gaseous InCl(OH)2⁺ (doublet, cation of: chlorodihydroxoindium) was studied in ωB97X-D3(BJ), where its E_ZPE equals 0.689 eV, its lowest harmonic vibrational frequency equals 82 cm^-1 and its largest harmonic wavenumber equals 3847 cm^-1.